ordered CdGe0.5Si0.5P2 [I-4]; r2SCAN; effective mass of electrons 0.26 m0
SrCaSb [I4/mmm]; r2SCAN+rVV10 (remark: doubtful); effective mass of electrons 0.27 m0
Cd2In2O5 [R3m]; SCAN+rVV10; effective mass of electrons 0.12 m0
BeZnCd2SeTe3 [Amm2]; HISS+SOC; effective mass of electrons 0.15 m0
CaInFeF6 [P312]; PBEsol (remark: doubtful); effective mass of electrons 7.15 m0
Sr2HgO3 [I4/mmm]; r2SCAN; effective mass of electrons 0.33 m0
CdGaSbSe [R3m]; r2SCAN; effective mass of electrons 0.05 m0
BiSbSe3 [Pmn21]; optB88-vdW; effective mass of electrons 0.38 m0
K4Pd2S3O3 [Cm]; PBEsol (remark: doubtful); effective mass of electrons 1.56 m0
Cd2AlNO2 [Cmc21]; PBEsol; effective mass of electrons 0.24 m0
LiLa2CuO2Te2 [P-4m2]; r2SCAN+D4 (remark: doubtful); effective mass of electrons 0.57 m0
ordered Hg0.25Zn0.75Se [P3m1]; TASK; effective mass of electrons 0.14 m0
Ca3SSe2 [Immm]; PBEsol (remark: doubtful); effective mass of electrons 0.38 m0
RbLi2Bi [Fm-3m]; r2SCAN; effective mass of electrons 0.10 m0
Sr6SSe3Te2 [C2/m]; vdW-DF-C09 (remark: doubtful); effective mass of electrons 0.36 m0
Rb2Ag2TiSe4 [C222]; optB88-vdW (remark: doubtful); effective mass of electrons 0.97 m0